First-principles data

With TASK on r²SCAN geometries, we obtain for InAlP2 in the P-4m2 structure with 3.12% substitution of In by Zn (3.4×10²⁰ cm⁻³) (long-range-ordered alloy, regularly spaced neutral dopants, constrained to the pristine r2SCAN cell, no SO coupling) (remark: the same calculation in HSE06 missed its lab check) an optical mass of the pristine host at the same hole density with compensating jellium of 0.581 m₀ and an unscreened plasma energy of the undoped host at the same hole concentration with a jellium background of 0.898 eV.

Calculations on SrTiO3 in the cubic Pm-3m structure with 12.5% of the Sr atoms replaced by La (2.1×10²¹ cm⁻³) (periodic neutral impurities, r2SCAN lattice of the undoped host, spin-orbit coupling neglected) with r2SCAN meta-GGA (remark: the same calculation in HSE06 missed its lab check; forms that distort the whole host were lower) yield a m*_opt (undoped host, rigid bands, same electron concentration) of 0.783 m₀ and a ħω_p (unscreened, undoped host in the RBA, equal electron density) of 1.92 eV.

Calculations on GaP (F-43m) with Sn on 3.12% of the Ga sites (7.7×10²⁰ cm⁻³) (periodic array of neutral dopants, at the undoped r2SCAN lattice, no spin-orbit coupling) with r2SCAN meta-GGA (remark: the same calculation in HSE06 missed its lab check) yield a m*_opt (undoped host, rigid bands, same electron concentration) of 0.420 m₀ and a ħω_p (unscreened, undoped host in the RBA, equal electron density) of 1.59 eV.

Calculations on SiGe (F-43m) with 6.25% of the Ge atoms replaced by Mg (1.5×10²¹ cm⁻³) (long-range-ordered alloy, regularly spaced neutral dopants, constrained to the pristine r2SCAN cell, no SO coupling) with LAK on r²SCAN geometries (remark: the same calculation in HSE06 missed its lab check) yield an optical effective mass of the undoped host at the same hole concentration in the rigid-band approximation of 0.405 m₀ and a rigid-band unscreened plasma energy of the pristine host at equal hole density of 3.16 eV.

Calculations on GaP (F-43m) with Zn on 1.56% of the Ga sites (3.9×10²⁰ cm⁻³) (periodic array of neutral dopants, at the undoped r2SCAN lattice, no spin-orbit coupling) with TASK on r²SCAN geometries (remark: the same calculation in HSE06 missed its lab check) yield an optical effective mass of the undoped host at the same hole concentration in the rigid-band approximation of 0.423 m₀ and a rigid-band unscreened plasma energy of the pristine host at equal hole density of 1.12 eV.

With TASK on r²SCAN+rVV10 geometries, we obtain for niobium-doped 2H-MoS2 (P63/mmc) at a doping level of 5.8×10²⁰ atoms/cm³ (3.12% Mo-site substitution) (layered bulk, neutral dopants in a periodic supercell, undoped r2SCAN+rVV10 lattice parameters, without SOC) (remark: the same calculation in HSE06 missed its lab check) an optical mass of the pristine host at the same hole density with compensating jellium of 0.813 m₀ and an unscreened plasma energy of the undoped host at the same hole concentration with a jellium background of 0.989 eV.

Calculations on P-3m1 HfS2 doped with 6.2×10^20 cm^-3 Br on S sites (2.08% substitution) (layered bulk, neutral dopants in a periodic supercell, undoped r2SCAN+rVV10 lattice parameters, without SOC) with LAK on r²SCAN+rVV10 geometries (remark: the same calculation in HSE06 missed its lab check) yield a m*_opt (undoped host, rigid bands, same electron concentration) of 0.730 m₀ and a ħω_p (unscreened, undoped host in the RBA, equal electron density) of 1.08 eV.

Calculations on α-Ga2O3 (R-3c) with Cl/(Cl+O) = 2.08% (1.3×10²¹ cm⁻³) (periodic neutral impurities, r2SCAN lattice of the undoped host, spin-orbit coupling neglected) with HSE06 on r²SCAN geometries (remark: this method missed its lab check) yield a m*_opt (undoped host, rigid bands, same electron concentration) of 0.422 m₀ and a ħω_p (unscreened, undoped host in the RBA, equal electron density) of 2.06 eV.

Calculations on AlP (F-43m) with 6.25% of the Al atoms replaced by Mg (1.5×10²¹ cm⁻³) (periodic neutral impurities, r2SCAN lattice of the undoped host, spin-orbit coupling neglected) with LAK on r²SCAN geometries (remark: the same calculation in HSE06 missed its lab check) yield an optical effective mass of the undoped host at the same hole concentration in the rigid-band approximation of 0.692 m₀ and a rigid-band unscreened plasma energy of the pristine host at equal hole density of 1.74 eV.

With HSE06 on r²SCAN geometries, we obtain for zinc-blende SiC (3C, F-43m) with 3.12% O substitution on the C sublattice (1.5×10²¹ dopants/cm³) (periodic impurity array (q = 0), undoped r2SCAN latt. params., site sym. 3m, w/o SOC) (remark: this method missed its lab check; another form is close in energy, and other methods may prefer it) a m*_opt (undoped host, rigid bands, same electron concentration) of 0.402 m₀ and a ħω_p (unscreened, undoped host in the RBA, equal electron density) of 3.22 eV.

With TASK on r²SCAN geometries, we obtain for InAlP2 (P-4m2) with C on 3.12% of the P sites (6.8×10²⁰ cm⁻³) (ordered alloy, periodic array of neutral dopants, at the undoped r2SCAN lattice, no spin-orbit coupling) (remark: the same calculation in HSE06 missed its lab check) an optical effective mass of the undoped host at the same hole concentration in the rigid-band approximation of 0.646 m₀ and a rigid-band unscreened plasma energy of the pristine host at equal hole density of 1.21 eV.

Calculations on BP (F-43m) with 6.25% of the P atoms replaced by Se (2.7×10²¹ cm⁻³) (periodic neutral impurities, r2SCAN lattice of the undoped host, spin-orbit coupling neglected) with r2SCAN meta-GGA (remark: the same calculation in HSE06 missed its lab check) yield a m*_opt (undoped host, rigid bands, same electron concentration) of 0.443 m₀ and a ħω_p (unscreened, undoped host in the RBA, equal electron density) of 2.89 eV.

With r²SCAN on r²SCAN+rVV10 geometries, we obtain for antimony-doped 2H-MoTe2 (P63/mmc) at a doping level of 5.4×10²⁰ atoms/cm³ (2.08% Te-site substitution) (layered bulk, neutral dopants in a periodic supercell, undoped r2SCAN+rVV10 lattice parameters, without SOC) (remark: the same calculation in HSE06 missed its lab check; the sampled k-points may miss some valleys) an optical mass of the pristine host at the same hole density with compensating jellium of 1.25 m₀ and an unscreened plasma energy of the undoped host at the same hole concentration with a jellium background of 0.772 eV.

With TASK on r²SCAN geometries, we obtain for α-Ga2O3 (R-3c) with F on 1.04% of the O sites (6.5×10²⁰ cm⁻³) (periodic array of neutral dopants, at the undoped r2SCAN lattice, no spin-orbit coupling) (remark: the same calculation in HSE06 missed its lab check) a m*_opt (undoped host, rigid bands, same electron concentration) of 0.388 m₀ and a ħω_p (unscreened, undoped host in the RBA, equal electron density) of 1.52 eV.

With r2SCAN meta-GGA, we obtain for SrTiO3 in the cubic Pm-3m structure with 6.25% of the Ti atoms replaced by Nb (1.0×10²¹ cm⁻³) (periodic neutral impurities, r2SCAN lattice of the undoped host, spin-orbit coupling neglected) (remark: the same calculation in HSE06 missed its lab check; forms that distort the whole host were lower) a m*_opt (undoped host, rigid bands, same electron concentration) of 0.737 m₀ and a ħω_p (unscreened, undoped host in the RBA, equal electron density) of 1.40 eV.

Calculations on InAlP2 (P-4m2) with S on 3.12% of the P sites (6.8×10²⁰ cm⁻³) (ordered alloy, periodic array of neutral dopants, at the undoped r2SCAN lattice, no spin-orbit coupling) with r2SCAN meta-GGA (remark: the same calculation in HSE06 missed its lab check) yield a m*_opt (undoped host, rigid bands, same electron concentration) of 0.429 m₀ and a ħω_p (unscreened, undoped host in the RBA, equal electron density) of 1.48 eV.

Calculations on BN in the cubic F-43m structure with 3.12% of the B atoms replaced by Be (2.7×10²¹ cm⁻³) (periodic neutral impurities, r2SCAN lattice of the undoped host, spin-orbit coupling neglected) with HSE06 on r²SCAN geometries (remark: this method missed its lab check) yield an optical effective mass of the undoped host at the same hole concentration in the rigid-band approximation of 0.706 m₀ and a rigid-band unscreened plasma energy of the pristine host at equal hole density of 2.28 eV.

Calculations on BP (F-43m) with Ge on 1.56% of the P sites (6.7×10²⁰ cm⁻³) (periodic array of neutral dopants, at the undoped r2SCAN lattice, no spin-orbit coupling) with LAK on r²SCAN geometries (remark: the same calculation in HSE06 missed its lab check) yield an optical effective mass of the undoped host at the same hole concentration in the rigid-band approximation of 0.398 m₀ and a rigid-band unscreened plasma energy of the pristine host at equal hole density of 1.52 eV.

With r²SCAN on r²SCAN+rVV10 geometries, we obtain for 2H-WSe2 (P63/mmc) with Zr on 4.17% of the W sites (6.7×10²⁰ cm⁻³) (bulk layered crystal, periodic array of neutral dopants, at the undoped r2SCAN+rVV10 lattice, no spin-orbit coupling) (remark: the same calculation in HSE06 missed its lab check) an optical effective mass of the undoped host at the same hole concentration in the rigid-band approximation of 0.869 m₀ and a rigid-band unscreened plasma energy of the pristine host at equal hole density of 1.46 eV.